[r2SCAN] Pb7Ni8FeI8O48 (space group P1): E_f = -0.8 eV/atom